We ran r2SCAN meta-GGA on MnOs2 (P2/m) and found that its total magnetic moment per atom is 0.00 μ_B/atom.
When Ti4Nb3Pt5B15 (P3m1) is calculated with r2SCAN meta-GGA, the total magnetic moment per atom is 0.00 μ_B/atom.
We ran r2SCAN+rVV10 on PbBi2Sc2SnO12 (Cmm2) and found that its total magnetic moment per atom is 0.00 μ_B/atom.
When PdZrTe (P4/nmm) is calculated with DFT (PBEsol), the total magnetic moment per atom is 0.00 μ_B/atom.
When Mg16TcAs7N24 (Pm) is calculated with r2SCANh, the total magnetic moment per atom is 0.04 μ_B/atom.
We ran r2SCAN meta-GGA on Rb10LaIr9O30 (R-3m) (remark: the magnetic order is undecided) and found that its total magnetic moment per atom is 0.00 μ_B/atom.
We ran r2SCAN+rVV10 on TaGa2Al (I-4m2) and found that its total magnetic moment per atom is 0.00 μ_B/atom.
We ran r2SCAN meta-GGA on Ta6Ni16Ga4Ge3 (I4/mmm) and found that its total magnetic moment per atom is 0.00 μ_B/atom.
When CaCu2O4 (I-42d) is calculated with r2SCAN meta-GGA, the total magnetic moment per atom is 0.00 μ_B/atom.
When Sr6O5(O2) (P4/nmm) is calculated with r2SCAN meta-GGA, the total magnetic moment per atom is 0.00 μ_B/atom.
When Rh6RuTe8 (P-3m1) is calculated with r2SCAN+rVV10, the total magnetic moment per atom is 0.00 μ_B/atom.
We ran r2SCAN+rVV10 on Cs3Tb2Te2BrCl4 (Pmmn) (remark: 4f moments left out) and found that its total magnetic moment per atom is 0.00 μ_B/atom.
When Y7Ir6 (I4/mmm) is calculated with r2SCAN meta-GGA, the total magnetic moment per atom is 0.00 μ_B/atom.
When Os2SbP7 (P1) is calculated with r2SCAN+rVV10, the total magnetic moment per atom is 0.00 μ_B/atom.
We ran r2SCAN+rVV10 on La3RuSbSiO2Cl (P4/nmm) and found that its total magnetic moment per atom is 0.00 μ_B/atom.
We ran r2SCAN meta-GGA on TiGa2Al2 (Cmcm) and found that its total magnetic moment per atom is 0.00 μ_B/atom.